Calculated properties

OH/H$_{2}$O-terminated AlN(0001) (3:1, one adsorbate on each top Al atom), Cl atom (no bond to the surface; accepting 3 H bonds from O) of reacted SiH2Cl2 (split into ClH2Si (on O) and Cl (with no bond to the surface)), adsorbate coverage of 1.00 per nm² by r²SCAN+rVV10 (remark: the slab has an unscreened polarization field; the surface is metastable, as it has a lower form; other products may be lower) -> shortest H···acceptor distance among hydrogen bonds accepted from O 1.86 angstrom, height relative to the topmost heavy atom of the surface before adsorption 2.1 angstrom
C (#227), (Si$_\text{C}$–C$_\text{i}$) defect complex, most stable geometry for each charge state by DD-r²SCAN -> lowest eigenvalue of the elastic dipole tensor in charge state -2, with the Fermi level at the VBM (positive for lattice expansion) 29.0 eV, elastic dipole tensor, middle principal component, q = -2, E$_{F}$ at VBM, positive if the defect expands the lattice 40.4 eV, most positive principal value of the elastic dipole tensor for charge state -2, Fermi level pinned at the VBM (positive for an expansive defect) 100.2 eV
bare Mo(110), band of the symmetric Mo-C stretch of CH bonded to two C and two Mo (mixed with the skeletal bend at CH bonded to two C and two Mo; Mo-C stretch of CH bonded to two C and Mo; one mode per cell) at the reacting site before the step C5H5* + H* → CpH (earlier: CpH dissociates at a bond to H), 1.1 nm² cell by rev-vdW-DF2 (remark: not checked against measurements) -> infrared band strength per cell for out-of-plane polarisation 0.2 km/mol
third transition state in the aqueous cleavage of the Si-O bond of Si(OH)3-OB(OH)2 (a cluster model of borosilicate glass) by HF with HCl, 3 further explicit waters, etchant at 1 mol/L, its parts already together, associative path; at this point: Si-O breaks by ωB97M-V/SMD//B3LYP-D4 -> Wiberg bond index of the Si–O bond to the leaving group 0.21, intrinsic atomic orbital partial charge on the central silicon atom 1.98 e, IAO charge q(O) of the leaving atom -0.72 e
amorphous phase of In-Ga-Zn-O with 1:3:6 cation stoichiometry, O atom (bonded to 1 Ga and 2 Zn; 3.67 Å from the defect) at an O vacancy holding one H (charge -1; as H on metal; the missing O was bonded to 2 Ga and 2 Zn; nearest metals Zn at 1.8 Å, Zn at 2.2 Å, Ga at 2.7 Å, Ga at 3.1 Å and Ga at 3.4 Å) by r2SCAN (remark: such values missed their lab check; a learned potential made the glass; it may ionize in a larger cell; metals trap two of the electrons, and in HSE06 such forms are almost never as stable as charge +1) -> ¹⁷O QCC (C_Q) 4.44 MHz, asymmetry parameter η of the electric field gradient tensor 0.74
β-Si$_{3}$N$_{4}$, (Hf$_\text{Si}$–P$_\text{Si}$) defect complex, charge 0, spin 1/2, about C1 symmetry, nucleus: Hf with 5 N at 1.99 to 2.71 Å, part of the defect and with the most spin by DD-PBE0 on HSE06 geometries (remark: this charge is never the stable one) -> local spin population from Voronoi analysis 0.374 electrons
O vacancy near the nitrided SiO$_{2}$/Si(001) interface, distance to interface 1 = 2.7 Å, in a-SiO$_{2}$, Si coordination number 2 by HSE06 (remark: one site in one model; one charge is only metastable; this method missed its lab check) -> thermodynamic transition level ε(+2/+1) relative to the Si valence band maximum -1.21 eV, E$_{C}$ − E$_{t}$ (+2/+1, Si) 2.34 eV, (+2/+1) charge transition level above the VBM of amorphous SiO$_{2}$ 2.59 eV, thermodynamic transition level (+2/+1), energy below the conduction band minimum of amorphous SiO$_{2}$ 4.89 eV, thermodynamic transition level ε(+2/0) relative to the Si valence band maximum -1.40 eV, E$_{C}$ − E$_{t}$ (+2/0, Si) 2.53 eV
Si-I, (C$_\text{Si}$–F$_\text{i}$) defect complex, N↑ − N↓ equivalent to 1 μB at q = 0 and 0 μB at q = -1, higher-lying local minimum at q = -1 by HISS (remark: one charge is never the lowest (negative U); one charge would lose its carrier to a band; such barriers missed their lab check, and real ones can be far lower) -> classical electron capture barrier at charge 0 from the configuration coordinate diagram 0.15 eV
bare InAs (110) substrate, In atom (in C2H6In; bonded to 2 C, and to As of the surface) of the adsorbed product of the step InMe3 → InMe2* + Me*, adsorbate coverage of 0.64 per nm² by HSE06 ΔSCF on r²SCAN+rVV10 geometries (remark: its lab check passed, but had no case like this; its calibration, in a metal, may not carry over; the product may have lower forms) -> E$_{B}$(In 3d5/2) (adsorbate-free surface E$_{vac}$ = 0, calibrated to one experimental line) 449.61 eV
splitting of surface-bound HCHO into surface-bound HCO and H on the rhodium (111) surface already carrying 1.9 cyclopentadienyl ligands per square nanometer, lateral cell area: 1.57 nm² by optB88-vdW//rev-vdW-DF2 (remark: not checked against measurements) -> energy of reaction with all species adsorbed separately -0.45 eV
amorphous In-Ga-O with In:Ga = 1:5, Ga atom (with a share of the trapped electrons; neighbours O at 1.88 and 1.92 Å; H at 1.84 Å; nearest metal In at 2.62 Å; 1.84 Å from the defect) at an O vacancy holding one H (charge -1; as H on metal; the missing O was bonded to 3 Ga; nearest metals Ga at 1.9 Å, Ga at 2.1 Å, Ga at 2.2 Å, Ga at 3.2 Å and Ga at 3.3 Å) by r2SCAN (remark: not checked against measurements; a learned potential made the glass; metals trap two of the electrons, and in HSE06 such forms are almost never as stable as charge +1; without the cell's charged background, about 0.2 eV higher per unit of positive charge; with the core hole its sign may differ) -> initial-state Ga 1s core-level shift (CLS) from the mean Ga binding energy in the defect-free film -0.01 eV, initial-state chemical shift of the Ga 1s XPS binding energy from the same atom's defect-free value -0.09 eV
pristine Cu(111) after an uptake of 4.6 H atoms nm⁻², recoil ejection of Cu from the surface, surface-normal outward recoil, E$_{r}$ = 5.359 eV, Cu with 9 Cu-Cu / 2 Cu-H bonds to the surface, 0.91 Å below the topmost atom, lateral cell 0.66 nm², 0 K, one trajectory by r²SCAN molecular dynamics -> force on copper directed back towards the surface at 13.99 fs 0.73 eV/Å, force on copper directed back towards the surface at 27.19 fs 1.17 eV/Å, force on copper directed back towards the surface at 40.39 fs 1.73 eV/Å, force on copper directed back towards the surface at 55.79 fs 2.09 eV/Å, force on copper directed back towards the surface at 73.39 fs 2.20 eV/Å, force on copper directed back towards the surface at 97.59 fs 1.62 eV/Å
amorphous In-Zn-O with In:Zn = 5:1, In atom (bonded to 6 O at 2.15 to 2.33 Å), quenched sample no. 6, free of defects by HSE06 on r²SCAN geometries (remark: such values missed their lab check, which had only other elements; a learned potential made the glass) -> quadrupole coupling constant C_Q of ¹¹⁵In 95 MHz
α-cristobalite SiO$_{2}$(101) terminated by 4.9 non-geminal single silanol groups per nm², reaction O-SiHMe(OEt)* + O3 → O-SiH(OEt)(OOOMe)* (oxidant's insertion; following O-H* + SiHMe(OEt)2 → O-SiHMe(OEt)* + EtOH; the grafted Si is bonded to one O of the surface), lateral cell area of 1.63 nm² by ωB97M-V//r²SCAN+rVV10 (remark: not checked against measurements; a lower path may exist; one determinant describes ozone poorly) -> activation barrier relative to the adsorbed state 1.23 eV, TS energy vs. separated reactants 0.97 eV, reverse activation energy 4.10 eV, energetic span δE, max(E$_{j}$ − E$_{i}$) with state j after state i 1.23 eV
reaction Al(hfac)(CH3)2* → Al(CH3)2* + hfac* on Al/Cu-terminated θ-CuAl2(101), hfac: hexafluoroacetylacetonate by RPBE//rev-vdW-DF2 (remark: no saddle, and the path may rise further; the reactant is unbound in this method, so this means little; the top lies below the separated reactants or products) -> energy barrier of the proposed pathway from the adsorbed reactant 0.51 eV
substitutional nitrogen (N_O) near the interface in an amorphous Al$_{2}$O$_{3}$-on-InGaZnO$_{4}$ stack, both layers amorphous, z = 6.6 Å into a-InGaZnO$_{4}$ (z = 0 at interface 2), bonding neighbors: 2 Ga, 1 In, 1 Zn by HSE06 (remark: one site in one model; a metastable level; the glass itself may hold the carrier; includes a wider rearrangement of the stack; not converged with the cell's size; its depth differs with its charge; this method missed its lab check; includes rebonding) -> vertical CTL (0 → +1) referenced to the VBM of a-InGaZnO$_{4}$ 0.10 eV, energy gained by relaxing the defect in charge state +1 from the geometry of charge state 0 1.77 eV, ΔQ (+1/0) 22.5 amu^½ Å
interstitial Be atom in OSG (SiCOH) with two methyl groups per three Si atoms, q = +2 e, Fermi level in mid-gap, arithmetic mean over the global-minimum sites of the cells by r2SCAN (remark: not checked against measurements; the glass is a bond-switching model) -> heat of solution relative to bulk Be 1.72 eV, solution energy (atomic Be reference) -2.07 eV
atomistic model 2 of the all-amorphous SiO$_{2}$-on-InGaZnO$_{4}$ stack, O atom (bonded to 1 Si at 1.62 Å and 2 In at 2.04 to 2.36 Å; 3.1 Å from the defect's centre; 0.5 Å into the amorphous InGaZnO4 from the interface) at an O vacancy with added 2 H (charge +2; 1.1 Å into the amorphous SiO2 from the interface) in a stack by PBEsol ΔSCF on HSE06 geometries (remark: atoms' shifts narrowly missed their lab check; one small model of the interface) -> defect-induced shift in the O 1s binding energy of the same atom 0.91 eV, initial-state term of ΔE$_{B}$(O 1s) relative to the same atom in the defect-free model 0.97 eV, screening part of the defect-induced O 1s core-level shift (same atom, with vs. without the defect) -0.06 eV
substitutional P on the Si sublattice with added H, near the interface of HfO$_{2}$/SiO$_{2}$ on Si$_{0.75}$Ge$_{0.25}$(001) with the in-plane lattice constant of Si, d = 7.3 Å into Si$_{0.75}$Ge$_{0.25}$, measured from interface 1 (SiO$_{2}$ on the upper (001) face of Si$_{0.75}$Ge$_{0.25}$) by TASK (remark: one site in one model; shallow levels aren't counted; the passivant doesn't stay bonded at the defect; its depth differs with its charge) -> charge state with the lowest formation energy at every Fermi level in the Si$_{0.75}$Ge$_{0.25}$ gap 0.00 e
monoclinic ZrO$_{2}$, Ag$_\text{Zr}$ defect, net spin moment: 0 μB for charge -1, 1 μB for charge -2 by r²SCAN + one-dimensional multiphonon theory with HSE06 coupling (remark: the host also self-traps holes; other routes probably dominate; such values missed their lab check badly, and real capture can be far faster) -> direct multiphonon hole capture cross-section at 300 K, charge state -2 2.1e-15 cm²
MoP (#187), interstitial nickel (Ni$_\text{i}$) diffusion by r2SCAN (remark: not checked against measurements) -> migration barrier E$_{m}$ (∥ [001]) 2.09 eV, upper bound on the 3D migration barrier 3.44 eV, solution energy at the highest saddle point, relative to bulk Ni 4.19 eV
amorphous phase of In-Ga-Zn-O with 1:3:2 cation stoichiometry, O atom (bonded to 3 Ga; 3.10 Å from the defect) at an O vacancy holding one H (charge +1; as H on metal; the missing O was bonded to 3 Ga; nearest metals Ga at 1.8 Å, Ga at 1.8 Å, Ga at 3.3 Å, Ga at 3.4 Å and Ga at 3.4 Å) by r2SCAN (remark: such values missed their lab check; a learned potential made the glass) -> ¹⁷O QCC (C_Q) -5.37 MHz, asymmetry parameter η of the electric field gradient tensor 0.65
α-As$_{2}$Se$_{3}$, Ir$_\text{As}$ defect, 4e Wyckoff site, 3 Se neighbours, mean distance 2.43 Å by r²SCAN+rVV10 -> Bader charge on Ir for defect charge state q = 0 0.19 e, Bader charge on Ir for defect charge state q = -2 0.02 e, Bader charge on Ir for defect charge state q = -3 -0.04 e
aqueous oxidation of the SiH$_{2}$-Si back bond at an edge site of an H-capped Si10 cluster modelling silicon (100), by H$_{2}$O$_{2}$ with HF, 3 extra waters included explicitly, relative to the preassociated etchant at 1 M, single-step oxidation path by ωB97M-V/SMD//B3LYP-D4 (remark: this method missed its lab check) -> ΔE$_{elec}$ of the reactant complex vs. separated reactants -24.2 kJ/mol, electronic energy of the transition state relative to the separated reactants (2 Si-O bonds form, Si-Si breaks, O-O breaks and 4 H transfers) 74.1 kJ/mol, electronic energy of the product complex relative to the isolated reactants -495.8 kJ/mol
uncovered (111) face of aluminum, O atom (bonded to C, and to Al of the surface; one of 2 alike) of intact adsorbed CO2, adsorbate coverage of 0.91 per nm² by PBEsol ΔSCF on r²SCAN+rVV10 geometries (remark: not checked against measurements; at best metastable, as a reacted form is lower) -> O 1s binding energy shift relative to O bonded to C in gas-phase CO$_{2}$ (work function of the adsorbate-free surface added) -6.07 eV
Co (#194), one carbon atom captured by a single vacancy, ferromagnetically ordered by PBEsol on rescaled RPBE geometries (remark: not checked against measurements) -> base-10 logarithm of the number of vacancies per host atom needed to bind half of the carbon atoms at 100 °C -6.0, base-10 logarithm of the number of vacancies per host atom needed to bind half of the carbon atoms at 400 °C -3.8, base-10 logarithm of the number of vacancies per host atom needed to bind half of the carbon atoms at 800 °C -2.7
reaction Zr(CH3O)(MeCp)2(CH3)* → Zr(CH3O)(MeCp)2* + CH3* on Si-terminated ZrSi2(021) (axes c < a < b) by optB88-vdW//rev-vdW-DF2 (remark: the same calculation in rev-vdW-DF2 missed its lab check; only an estimate, as no saddle converged) -> energy barrier for the surface reaction from the adsorbed initial state 0.25 eV, transition-state energy relative to the gas-phase reactant -1.25 eV
gaseous InCp3, name: tris(cyclopentadienyl)indium by binary-encounter-Bethe (BEB) theory on G0W0 levels//ωB97X-D3(BJ) (remark: not checked against measurements) -> total EI cross section (10 eV) 1.83 Å², total EI cross section (12 eV) 4.17 Å², total EI cross section (15 eV) 8.93 Å², total EI cross section (20 eV) 17.6 Å², total EI cross section (30 eV) 30.1 Å², total EI cross section (50 eV) 40.1 Å²
wurtzite InN (P63mc), interstitial O, charge +1, 1 unpaired electron, no free-carrier scattering, 1e20 defects/cm³ by HSE06 (partly with r²SCAN force constants) + T-matrix and Boltzmann transport (remark: the same calculation in r2SCAN missed its lab check on dopants that give free carriers; the defect's scattering is probably a little low; leaves out scattering by the defect's spin or reorientation; from a small supercell, whose images affect the defect strongly; rough, as an atom is too loosely held to be harmonic) -> mean phonon-defect scattering rate τ⁻¹ at a frequency of 0.5 THz 0.013 ns⁻¹, mean phonon-defect scattering rate τ⁻¹ at a frequency of 1 THz 0.32 ns⁻¹, mean phonon-defect scattering rate τ⁻¹ at a frequency of 1.5 THz 3.3 ns⁻¹, mean phonon-defect scattering rate τ⁻¹ at a frequency of 2 THz 33 ns⁻¹, mean phonon-defect scattering rate τ⁻¹ at a frequency of 3 THz 58 ns⁻¹, mean phonon-defect scattering rate τ⁻¹ at a frequency of 4 THz 39 ns⁻¹
clean anatase TiO$_{2}$(101), O atom (bonded to C, and to Ti of the surface) of intact adsorbed CF3COOH, adsorbate coverage of 0.86 per nm² by r²SCAN+rVV10 -> r(O-C) 1.23 angstrom, adsorbate–surface O–Ti bond length 2.14 angstrom, height relative to the topmost heavy atom of the surface before adsorption 1.2 angstrom
cubic BAs (#216), Rh$_\text{B}$ defect by HSE06 (remark: less sure for a partly filled d or f shell; a charge may not be stable) -> (2+/+) defect level above the top of the valence band 0.01 eV, (2+/+) defect level below the bottom of the conduction band 1.82 eV
an As vacancy near the interface of pseudomorphic In0.5Al0.5As on In0.5Ga0.5As(001), 5.1 Å into the In0.5Al0.5As from interface 1, at a site bonded to 2 Al + 2 In, Fermi level at the VBM of In0.5Ga0.5As, against grey As by HSE06 (remark: one site in one model; includes a wider rearrangement of the stack; not checked against measurements) -> defect formation energy in charge state -2 5.39 eV